DFT results

Task: estimate the WC result for Mn2Ni4ZnGe (C2/m) (+2.4% uniaxial strain along [001]).
Answer: density of states within about 0.2 eV of the Fermi level 0.534 states/eV per atom, spin polarisation near the Fermi level -7.25 % and largest spin moment on one atom 3.162 μB

Task: estimate the DFT-PBE result for face-centered cubic molybdenum.
Answer: density of states within about 0.2 eV of the Fermi level 1.262 states/eV per atom and mean Fermi velocity 5.397 10⁵ m/s